NEt3 adsorbed on hydroxylated anatase TiO2(001), with 4.7 terminal OH per nm² (adsorbed as the whole molecule, 0.78 per square nanometre) was studied in rev-vdW-DF2//r²SCAN+rVV10 (remark: not checked against measurements; the real surface's reconstruction is left out; at best metastable, as a reacted form is lower in r2SCAN+rVV10), where its adsorption energy (negative if bound) equals -0.70 eV.